Cd3TeS2 in C2 | PET-OMat-S (machine-learned potential) (remark: doubtful: the cell and its end members may not have kept one structure) | mixing enthalpy with respect to P3121 CdTe and P3121 CdS 31.09 meV per atom